Simulation summary

C2H4 adsorbate on non-crystalline SiO2 with an areal density of 4.1 Si-CH3 groups per nm², coverage 0.69 per nm², intact by ωB97M-V//r²SCAN+rVV10 (remark: not checked against measurements; one small patch, and a learned potential made the glass; at best metastable, as a reacted form is lower in r2SCAN+rVV10) → adsorption energy E_ads (negative = exothermic) -0.35 eV
SiI4 adsorbed on H-terminated Si(111), with one H on each top Si atom, coverage 0.87 per nm², intact by ωB97M-V//r²SCAN+rVV10 (remark: not checked against measurements) → adsorption energy E_ads (negative = exothermic) -0.54 eV
BH3 adsorbed on bare α-Al2O3(0001), coverage 0.73 per nm², intact by RPBE-D3//r²SCAN+rVV10 (remark: not checked against measurements; counts from the monomer, though the vapour can be largely dimers) → adsorption energy E_ads (negative = exothermic) -1.80 eV
H2 adsorbed on hydroxylated monoclinic HfO2(-111), with 2.3 terminal OH, 2.3 bridging OH and 2.3 H2O per nm², coverage 0.76 per nm², intact by ωB97M-V//r²SCAN+rVV10 (remark: not checked against measurements) → adsorption energy E_ads (negative = exothermic) -0.15 eV
RuCp2 adsorbed on bare Mo(110), coverage 0.89 per nm², intact by r²SCAN+rVV10 (remark: this method missed its lab check; partly dissociated, with a bond stretched by over 18%) → adsorption energy E_ads (negative = exothermic) -3.87 eV